gaseous GaMe2I, name: iododimethylgallium by binary-encounter-Bethe (BEB) theory on Hartree-Fock orbitals with an ωB97M-V threshold (remark: not checked against measurements) -> total electron impact ionisation cross-section at 70 eV 14.1 Å², total electron impact ionisation cross-section at 100 eV 13.3 Å², total electron impact ionisation cross-section at 200 eV 10.3 Å², total electron impact ionisation cross-section at 500 eV 6.01 Å², total electron impact ionisation cross-section at 1000 eV 3.68 Å²
theta-Al2O3 (C2/m), Na migration by the interstitial mechanism, path: the lowest for long-range travel along one line, charge +1 by r2SCAN meta-GGA (remark: a rival form or path lies close; not checked against measurements) -> migration energy E_m at ΔV/V_0 = -1.5% (hydrostatic) 0.387 eV, migration energy E_m at ΔV/V_0 = +1.5% (hydrostatic) 0.347 eV, diffusion barrier at -2% equibiaxial strain in the (001) plane 0.352 eV, diffusion barrier at +2% equibiaxial strain in the (001) plane 0.363 eV, migration energy at -1% strain under uniaxial stress along [100] 0.337 eV, migration energy at +1% strain under uniaxial stress along [100] 0.398 eV